First-principles data

[r2SCANh] CsKSnF6 (P3m1) (remark: doubtful: it includes the strain energy of another functional's geometry): ΔH_mix relative to K₂SnF₆ (P3̄m1) and Cs₂SnF₆ (P3̄m1) = 19.07 meV per atom